| Crystal | Symmetry | System | Theory | Remark | Result |
|---|---|---|---|---|---|
| BaPtZn3 | I4mm | - | GGA-PBEsol | - | theoretical band-gap energy 0.00 eV |
| Ti₂In₅ | P4/mbm | point defect Zr_Ti, substituted fraction x = 1/8 | r²SCAN | - | electronic density of states near the Fermi level (within about 0.4 eV) 0.619 states/eV per atom |
| AgAl₃ (100) surface | P4/nmm | 8.6 Å slab | r2SCAN+D4 | - | surface energy 1.15 J/m2 |
| Sn₂WMo₂S₁₀ | P1 | point defect In_Sn, substituted fraction x = 1/4 | r²SCAN | doubtful: it includes the strain energy of another functional's geometry | substitution energy E_sub -0.07 eV |
| Mn₂Cl₂BrI | Cm | point defect In_Mn (next to 3 Br and 3 Cl), substituted fraction x = 1/8 | SOGGA | doubtful: the moment doesn't fit the electron count, so bands are partly filled on this k-mesh | net μ_spin per cell 4.663 μB; maximum site-projected spin moment 4.389 μB |
| K₂HSBr (010) surface | P2₁/m | 12.0 Å slab | HSE06 | - | electron affinity 1.47 eV |
| MgCd₄Se₅ | - | film with its surfaces parallel to the (010) planes, ≈9-Å-thick layer, film plane {110} in the underlying cubic frame, outermost Se exchanged for S | PBEsol+D3 | - | theoretical band-gap energy 1.66 eV |
| FeCu2Al4 | R-3m | - | GGA-PBEsol | - | heat of formation -0.28 eV per atom |
| RuB2 | Pmmn | Si substituting for Ru, 25% Si | HSE06 | - | electronic density of states near the Fermi level (within about 0.4 eV) 0.241 states/eV per atom |
| Fe₄Co₄Ni₅ | I4/m | - | r²SCAN | - | magnetic moment 1.73 μ_B/atom |
| Li2MgRuO4 | P2/m | neutral Li-on-Ru antisite, 32-atom cell | GGA-PBEsol | doubtful: the cell isn't fully relaxed | electronic density of states near the Fermi level (within about 0.4 eV) 0.213 states/eV per atom; spin polarisation near the Fermi level 26.01 %; net μ_spin per cell 8.732 μB; maximum site-projected spin moment 1.542 μB |
| Ac₂S₂Te (112̄0) surface | P3̄m1 | 9.7 Å slab | TASK | - | electron affinity 1.08 eV |
| MoRh2 | Pnma | - | GGA-PBEsol | - | frequency of the lowest Γ-point optical mode (negative values denote imaginary frequencies) 123.5 cm-1 |
| Co5GaC2 | Immm | - | HSE06 | not the ground state; doubtful | volume 10.1 Å³ per atom |
| MoReSn2S8 | P1 | Ge substituting for Sn (site 1 of 2), 1 in 6 | optB88-vdW | - | electronic density of states near the Fermi level (within about 0.4 eV) 0.316 states/eV per atom |
| Cs2GeCl5I | I4mm | - | r²SCAN | - | conduction-band effective mass 0.54 m_e |
| 3R-TaSe₂ | - | point defect Bi_Ta, x_Bi = 6.25% | optB88-vdW | - | electronic density of states near the Fermi level (within about 0.4 eV) 0.544 states/eV per atom |
| NbNi₈ | - | film with its surfaces parallel to the (100) planes, ≈11-Å-thick layer, film plane {110} in the underlying cubic frame, outermost Ni exchanged for Pd | GGA-PBEsol | - | vacuum work function 4.91 eV |
| Cu₂ZnGeTe₄ | I4̄ | point defect Ag_Cu (site 2 of 2), substituted fraction x = 1/10 | r²SCAN | - | theoretical E_LUMO − E_HOMO 0.112 eV |
| PtIn₂ (311) surface | Fm3̄m | 7.7 Å slab | GGA-PBEsol | - | surface energy 1.22 J/m2 |
| LaAuO (101) surface | P4/nmm | 14.1 Å slab | LDA | - | electron affinity 3.83 eV |
| UB₁₂ (001) surface | Fm3̄m | 3.7 Å slab | MS-PBEl | doubtful: it includes the strain energy of another functional's geometry | surface energy 4.11 J/m2 |
| Hf₃SnS₄Se₄ | P3m1 | point defect Br_S (site 2 of 4), substituted fraction x = 1/12 | OFR2 | doubtful: the moment doesn't fit the electron count, so bands are partly filled on this k-mesh | net μ_spin per cell 0.535 μB; maximum site-projected spin moment 0.098 μB |
| HPbOI (010) surface | Pnma | 10.4 Å slab | r2SCAN+rVV10 | - | ionization energy 5.64 eV |